Calculated properties

compound & symmetry & system & functional & thermopower at 600 K for a doping level of 1e+18 cm⁻³ [μV K⁻¹] & thermopower at 600 K for a doping level of 1e+19 cm⁻³ [μV K⁻¹] & thermopower at 600 K for a doping level of 1e+20 cm⁻³ [μV K⁻¹] & thermopower at 600 K for a doping level of 1e+21 cm⁻³ [μV K⁻¹] \\
\hline
Sr3CaSn4O12 & Pm & holes & HSE06 with spin–orbit coupling & 772 & 574 & 376 & 185 \\